Calculated properties

Task: estimate the SevenNet-0 (machine-learned potential) result for the (10-10) surface plane of VRbBr₃ in No. 194 (12.7 Å thick).
Answer: surface formation energy 0.04 J/m2

Task: estimate the DFT (r2SCAN) result for the (110) surface plane of PtLa₂N₂ in No. 139 (10.5 Å thick).
Answer: surface formation energy 0.83 J/m2

Q: What does BLYP give for the (110) surface plane of Pt₂YMg in No. 123 (9.8 Å thick) (remark: doubtful: it includes the strain energy of another functional's geometry)?
A: The surface formation energy is 0.80 J/m2.

Task: estimate the PET-OMAD-S (machine-learned potential) result for the (110) surface plane of Al₈Ag in No. 139 (12.1 Å thick).
Answer: surface formation energy 1.03 J/m2

Q: What does r2SCAN+D3(BJ) give for the (010) surface plane of Mo₃Nb₂Ti in No. 38 (4.6 Å thick)?
A: The surface formation energy is 2.99 J/m2.

Task: estimate the PET-MAD-S 1.6 (machine-learned potential) result for the (001) surface plane of TaCa₂Na₃O₆ in No. 70 (9.8 Å thick).
Answer: surface formation energy 1.13 J/m2

Task: estimate the DFT-PBEsol result for the (001) surface plane of InPdBa in No. 12 (22.8 Å thick).
Answer: surface formation energy 0.47 J/m2

Task: estimate the MACE-MPA-0 (machine-learned potential) result for the (001) surface of CsTlF2 in C2/m (10.8 Å film).
Answer: surface formation energy 0.18 J/m2

Q: What does vdW-DF give for the (100) surface of CaRh2GaGe in P4/nmm (8.3 Å film) (remark: doubtful: it includes the strain energy of another functional's geometry)?
A: The surface formation energy is 1.16 J/m2.

Q: What does DFT (r2SCAN) give for the (010) surface of AgCdAlTe3 in Cm (8.9 Å film)?
A: The surface formation energy is 0.26 J/m2.

Task: estimate the PET-OMAD-S+D3(BJ) (machine-learned potential) result for the (100) surface plane of Sr₅Se₄Te in No. 87 (5.0 Å thick).
Answer: surface formation energy 0.79 J/m2

Task: estimate the mBEEF result for the (11-20) surface plane of TlYSeTe in No. 187 (6.3 Å thick) (remark: doubtful: it includes the strain energy of another functional's geometry).
Answer: surface formation energy 0.48 J/m2